DFT results

Crystal & Space group & Case & Theory & Remark & Result \\
\hline
O-site N dopant in a-In2O3 & - & site: O, original bonds: In 2.12/2.12/2.18/2.25 Å, Fermi level: CBM, reference states: ½N2 and ½O2 & DFT (r2SCAN) & a learned potential made the glass; not checked against measurements, and a related check on crystals missed; one site in one model & E^f (q = +1) 5.35 eV; E^f (q = -1) 4.32 eV \\
H3PO4-aided reaction of Si(NHSiH3)(NH2)2-NHSiH3 (SiN cluster model) with liquid water to break the Si-N bond & - & with 3 extra explicit water molecules and 1 M etchant, via an associative route & ωB97M-V/SMD//B3LYP-D4 & this method missed its lab check & electronic energy ΔE of the product complex referenced to the free reactants -158.0 kJ/mol \\
reaction Hf(N(CH3)2)(NH2)* → Hf(HN(CH3)2)(NH)* on Hf/N-terminated HfN(100) & - & - & rev-vdW-DF2 & the program warned about an electronic state & length of the breaking N-H bond in the transition state 1.33 Å; N–H distance in the transition state, forming bond 1.37 Å; abs(ν_imag) at the TS, rigid slab 1428 1/cm; q_ads(TS), net Bader charge -0.16 e; ZPE difference between transition state and initial state -0.12 eV \\
MeOH adsorbed on Ru(0001), with a full layer of H in fcc hollows & - & molecular adsorption, coverage 0.99 nm⁻² & rev-vdW-DF2 & not checked against measurements & adsorption energy (negative if bound) -0.25 eV \\
gaseous Cu(PF3) & - & name: (trifluorophosphine)copper & binary-encounter-Bethe (BEB) theory on Hartree-Fock orbitals with an ωB97M-V threshold & not checked against measurements; Hartree-Fock's electronic state may differ from DFT's & electron-impact ionisation rate coefficient for Maxwellian electrons at kT = 2 eV 1.1e-15 m³/s; electron-impact ionisation rate coefficient for Maxwellian electrons at kT = 3 eV 4.4e-15 m³/s; electron-impact ionisation rate coefficient for Maxwellian electrons at kT = 5 eV 1.6e-14 m³/s; electron-impact ionisation rate coefficient for Maxwellian electrons at kT = 10 eV 5.9e-14 m³/s \\
second intermediate in the aqueous cleavage of the Ge-Si bond of GeH(GeH3)(SiH3)-SiH3 (a cluster model of SiGe) by F⁻ & - & 3 further explicit waters, etchant at 1 mol/L, direct path with no adduct; at this point: with the bond broken and a new group on the center & ωB97M-V/SMD//B3LYP-D4 & - & partial charge on the central Ge from IAO population analysis 0.54 e; q_IAO(leaving Si) -0.27 e \\
GaN & - & F_N-V_Ga, spin state with total moment 2 μB for defect charge +1 and 1 μB for defect charge 0 & r2SCAN + one-dimensional multiphonon theory with HSE06 coupling & the spin is unsure; such values missed their lab check badly, and real capture can be far faster & direct MPE hole capture cross section at room temperature (initial charge 0) 6.4e-16 cm² \\
otherwise H-covered Si(001)-2×1 & - & reaction Si2H6(g) → SiH3* + SiH3* (dissociative adsorption) at the two atoms of one dimer (bare Si and bare Si), 2.36 nm² cell & HSE06-D3(BJ)//r2SCAN+rVV10 & not checked against measurements & E_ads before reaction (negative = bound) -0.64 eV; reaction energy with the separated reactants as the zero of energy, to the product -2.89 eV \\
a shorted capacitor of wurtzite AlN (0001) between Si-ended NiSi2(001) electrodes & - & 8 cation planes thick, fluorite-type NiSi2 strained to fit the film, abrupt single-domain model, planes counted from the interface that the polarization points away from & r2SCAN+rVV10 & not checked against measurements; an electrode reconstructed & local density of states at the Fermi energy in cation plane 7 0.00097 per eV per cation; local density of states at the Fermi energy in cation plane 8 0.0096 per eV per cation \\
GaAs & #216 & ordered alloy with P substituting for 1 of 8 As atoms, neutral Ga8As7P supercell, space group F-43m & DFT (r2SCAN) & - & lattice constant a_avg expressed for the parent unit cell 5.642 Å; ΔV per P atom vs. the undoped host -5.4 Å³ \\
amorphous ternary oxide containing indium and zinc in a mole ratio of 5 to 1 & - & H atom (neighbours In at 2.03 Å (which has 5 O), In at 2.12 Å (5 O); nearest O at 2.20 and 2.54 Å) with the most spin in its sphere at interstitial H (charge 0; as H on metal; nearest metals In at 2.0 Å, In at 2.1 Å, Zn at 3.1 Å, In at 3.2 Å and In at 3.5 Å) & DFT (r2SCAN) & a learned potential made the glass; the structure isn't a minimum in HSE06; this form is never the stable one in HSE06 & integrated s spin density within the atom's PAW sphere 0.218 electrons \\
hydroxylated m-HfO2(-111) with terminal and bridging OH coverages of 2.3 and 2.3 nm⁻² & - & surface O atom (bonded to H and Hf, and to Hf of the adsorbate; donating an H bond to O; 0.3 Å above the adsorbate-free surface's top heavy atom) beside intact adsorbed HfCl4, adsorbed at a surface density of 0.76 × 10¹⁴ per cm² & PBEsol ΔSCF on r2SCAN+rVV10 geometries & its lab check passed, but had no case like this; partly dissociated, with a bond stretched by over 18%; at best metastable, as a reacted form is lower; a bond of the surface opens & O 1s core ionization energy (relative to the vacuum level of the surface with no adsorbate, calibrated using one experimental peak) 536.40 eV; XPS chemical shift of O 1s from the substrate component 1.06 eV \\